PET-OMat-S (machine-learned potential) gives tetragonal Pb3SnSeTe3 (P4/mmm) (+2% biaxial strain parallel to (001)) a lowest Γ-point phonon frequency excluding acoustic modes (imaginary reported as negative) of -58.94 cm⁻¹.